DFT results

SevenNet-l3i5 (machine-learned potential) gives SnSi₂Ge₃ in #31 a softest optical mode frequency at q = 0 (negative if unstable) of 54.56 cm-1.

MACE-MPA-0 (machine-learned potential) predicts that AlInMgO₄ in #160 has a softest optical mode frequency at q = 0 (negative if unstable) of 118.9 cm-1.

DFT-PBEsol gives ThCu2Ge2 in I4/mmm a softest optical mode frequency at q = 0 (negative if unstable) of -40.77 cm-1.

PET-OMAD-S (machine-learned potential) predicts that Cu2ZrWO6 in R-3 has a softest optical mode frequency at q = 0 (negative if unstable) of 76.26 cm-1.

SevenNet-l3i5 (machine-learned potential) gives Na3LiS4 in P-6m2 a softest optical mode frequency at q = 0 (negative if unstable) of -43.80 cm-1.

PET-MAD-S 1.6 (machine-learned potential) gives SnBeAs₂ in #160 a softest optical mode frequency at q = 0 (negative if unstable) of 61.11 cm-1.

SevenNet-l3i5 (machine-learned potential) gives Pd2GeSi in Pmn21 a softest optical mode frequency at q = 0 (negative if unstable) of 62.09 cm-1.

DFT-PBE gives BaSrZr2O6 in I-42m a softest optical mode frequency at q = 0 (negative if unstable) of -52.25 cm-1.